First-principles data

crystal; space group; system; method; remark; result
SrNi2Ga2O7; C2/c; -; PBE+U; -; "lattice parameter a 13.85 Å; lattice parameter b 9.326 Å; lattice parameter c 5.675 Å; angle β between the conventional lattice vectors a and c 107.8 deg"
rhombohedral ScGaBi2O6; R3; ε_[11-20] = +1.6%, uniaxial; DFT-PBE; -; atomic volume 13.4 Å³ per atom
Fe2SbCl; -; 2D sheet; DFT-PBEsol; -; computed bandgap energy 0.00 eV
rhombohedral Ba4HfO6; R-3c; using the Sr4HfO6 cell parameters; PBE0@PBE; -; computed direct gap Eg,dir 5.456 eV
trigonal NbTa2C3; P-3m1; -; MACE-MPA-0 (machine-learned potential); -; "GH 204.0 GPa; aggregate Young's modulus Y (VRH) 516.3 GPa; elastic modulus C11 625.5 GPa; elastic modulus C12 218.5 GPa; elastic modulus C13 253.6 GPa; elastic modulus C33 597.9 GPa"
rhombohedral CdZnSeTe; R3m; ε_[1-100] = +0.5%, uniaxial; DFT-PBEsol; -; "lattice parameter a 4.314 Å; lattice parameter c 21.00 Å; ρ 5.677 g cm⁻³; ⟨dNN⟩ 2.538 Å; smallest first-neighbour distance of cadmium 2.642 Å; d_max from Cd to its first coordination shell 2.803 Å"
rhombohedral divanadium trioxide; -; applied [11-20]–[1-100] shear of +4.5%; DFT-PBE; doubtful; "N(E) within ~0.2 eV of EF 0.284 states/eV per atom; spin polarization around the Fermi energy 37.30 %"
MgPbSSe; P3m1; -; HSE06@PBE; -; computed direct gap Eg,dir 2.353 eV
layered lithium cobalt dioxide; -; ε_[0001] = +3%, uniaxial; DFT-PBEsol; -; lowest zone-centre optic mode frequency (negative when imaginary) 218.2 cm^-1
trigonal TaNbS3Se; P3m1; -; vdW-DF; -; N(E) within ~0.2 eV of EF 0.885 states/eV per atom
triclinic HgV2P4O14; P-1; -; DFT-r2SCAN; -; net magnetic moment μ 0.19 Bohr magnetons per atom
orthorhombic InGa2P3; Imm2; -; HSE06@PBE; -; computed direct gap Eg,dir 2.088 eV